DFT results

At the GGA-PBE level, HfVO4 (I41md, #109) shows a crystal density of 7.135 g cm⁻³, an average nearest-neighbor distance of 1.952 Å, a unit cell dimension a of 6.677 Å, a cell parameter along the c axis of 6.126 Å and an average of the 6 shortest interatomic distances from the V site of 1.963 Å.
According to r²SCAN, ScGaN2 (R-3m, #166) (remark: doubtful: it includes the strain energy of another functional's geometry) has a formation energy from the elements of -1.17 eV atom⁻¹.